compound  symmetry  theory  result  observed
Tl4MoO5  Cc  DFT-r2SCAN  net magnetic moment 0.00 μB per atom  -
yttrium monosilicide  #62  derived from the RPA on formation and cohesion (on PBEsol's orbitals)  heat of formation per weight by the RPA 1.476 kJ/g  -
HfCoH6  C2/c  DFT-r2SCAN  largest atomic moment 0.65 μB; magnetisation 0.22 T; size of the spin polarisation at Fermi level 98 %; lead of parallel spins over the best other order 16 meV per magnetic atom  -
Li3V2Mo4O11  C2/m  r2SCAN+U+rVV10  largest atomic moment 1.55 μB; magnetisation 0.00 T; size of the spin polarisation at Fermi level 0.0 %; lead of parallel spins over the best other order -94 meV per magnetic atom  -
lithium nickelate  #15  DFT-HSE06  volume 8.3 Å³ per atom  -
ordered Cs0.5Li0.5MnAs  #129  r2SCAN+rVV10  largest atomic moment 4.04 μB; magnetisation 0.00 T; lead of parallel spins over the best other order -414 meV per magnetic atom  -
Rb2LiMoF6  #225  r2SCAN+U  calculated band gap 4.92 eV  -
LiYS2  #166  DFT-r2SCAN  electronic permittivity by r2SCAN 5.36  -
Be3P2  I-42d  DFT-r2SCAN  density 2.25 g/cm³; energy above competing phases -93 meV/atom; cohesive energy 3.97 eV/atom  Be3P2 (cubic, Ia-3): density 2.24 g/cm³ (298 K)
Cu4TiS4  #215  DD-r2SCANH with spin-orbit coupling  excess of the least direct gap over the band gap by DD-r2SCANH 0.16 eV  -
CrRuO4  #65  DFT-r2SCAN  formation energy -1.69 eV per atom  -
RbGdZnSe3  Cmcm  r2SCAN+rVV10  density 5.31 g/cm³; energy above competing phases -3 meV/atom; cohesive energy 4.10 eV/atom  -
bismuth oxysulfide  #58  DFT-r2SCAN  net magnetic moment 0.00 μB per atom  -
Mn3CP  #63  DFT-r2SCAN  formation energy -0.31 eV per atom  -
Ti3ZnC  Pm-3m  DFT-r2SCAN  shear modulus 116.7 GPa; Young's modulus 282 GPa  -
ZrTiSi  I4/mmm  DFT-r2SCAN  net magnetic moment 0.00 μB per atom  -
Be11C4N2  #115  DFT-HSE06  calculated band gap 2.36 eV  -
Mn15Ga3Sb2  I4/mmm  DFT-PBE  formation energy -0.01 eV per atom  -
RbBi2ClF6  #164  DFT-HSE06  formation energy -2.35 eV per atom  -
Li2BO2F  #26  DFT-r2SCAN  volume 9.5 Å³ per atom  -
MnCuGe  #160  DFT-r2SCAN  largest atomic moment 3.94 μB; magnetisation 0.97 T; size of the spin polarisation at Fermi level 57 %; lead of parallel spins over the best other order 5 meV per magnetic atom  -
KAuBr4  #14  r2SCAN+rVV10  formation energy -0.83 eV per atom  -
YSc4Si3  #63  DFT-PBE  formation energy -0.76 eV per atom  -
ZrPdAl  P-62m  DFT-r2SCAN  net magnetic moment 0.00 μB per atom  -